Computed values

compound & symmetry & functional & result \\
\hline
La3Rh9Sn3Si2 & P-62m & r²SCAN & unscreened Drude plasma energy 2.60 eV; lowest unscreened intraband plasma energy over electric-field directions 1.62 eV; first (lowest) plasmon energy 13.18 eV; solar absorptance of an opaque sample 46 %; visible transmittance T$_{vis}$ at a film thickness of 10 nm 25 %; hyperbolic bandwidth 0.00 eV \\
Mg$_4$Au$_2$Ge & R-3m, No. 166 & r²SCAN & unscreened Drude plasma energy 5.55 eV; lowest unscreened intraband plasma energy over electric-field directions 5.27 eV; first (lowest) plasmon energy 11.27 eV; −ε′/ε″ (633 nm) 0.44; solar absorptance of an opaque sample 27 %; visible transmittance T$_{vis}$ at a film thickness of 10 nm 16 % \\
Mg2Au3Zn2 & Cmmm & r²SCAN & unscreened Drude plasma energy 7.73 eV; lowest unscreened intraband plasma energy over electric-field directions 7.27 eV; first (lowest) plasmon energy 9.58 eV; −ε′/ε″ (633 nm) 1.2; solar absorptance of an opaque sample 18 %; visible transmittance T$_{vis}$ at a film thickness of 10 nm 22 % \\
CaCuAu & C2/m, No. 12 & r²SCAN & unscreened Drude plasma energy 4.94 eV; lowest unscreened intraband plasma energy over electric-field directions 4.43 eV; first (lowest) plasmon energy 8.42 eV; −ε′/ε″ (633 nm) 0.25; solar absorptance of an opaque sample 37 %; visible transmittance T$_{vis}$ at a film thickness of 10 nm 29 % \\
Zr$_5$Ru$_4$Pt & P4/mmm, No. 123 & r²SCAN & unscreened Drude plasma energy 4.42 eV; lowest unscreened intraband plasma energy over electric-field directions 4.36 eV; first (lowest) plasmon energy 11.89 eV; solar absorptance of an opaque sample 43 %; visible transmittance T$_{vis}$ at a film thickness of 10 nm 26 %; hyperbolic bandwidth 0.00 eV \\
La$_2$NbIr$_3$Ge$_4$ & P-4m2, No. 115 & r²SCAN & unscreened Drude plasma energy 3.43 eV; lowest unscreened intraband plasma energy over electric-field directions 2.30 eV; first (lowest) plasmon energy 16.13 eV; solar absorptance of an opaque sample 46 %; visible transmittance T$_{vis}$ at a film thickness of 10 nm 28 %; hyperbolic bandwidth 0.00 eV \\
LaRh$_4$Sn & F-43m, No. 216 & r²SCAN & unscreened Drude plasma energy 3.35 eV; first (lowest) plasmon energy 10.37 eV; −ε′/ε″ (633 nm) 0.66; solar absorptance of an opaque sample 34 %; visible transmittance T$_{vis}$ at a film thickness of 10 nm 20 %; mean ε2 over 800–2500 nm (interband only, no Drude term) 58 \\
Mg$_3$Zr$_2$NbN$_6$ & C2/m, No. 12 & r²SCAN & unscreened Drude plasma energy 3.13 eV; lowest unscreened intraband plasma energy over electric-field directions 2.31 eV; first (lowest) plasmon energy 1.36 eV; energy width of the transparent range above the plasmon 1.24 eV; solar absorptance of an opaque sample 69 %; visible transmittance T$_{vis}$ at a film thickness of 10 nm 83 % \\